DFT results

dissociative ionization of gaseous PbF by electron impact to form Pb⁺ + F + 2 e⁻ was studied in PBE0-D3(BJ)//ωB97X-D3(BJ) (remark: not checked against measurements), where its minimum energy thermochemically required for the reaction at 0 K equals 11.06 eV.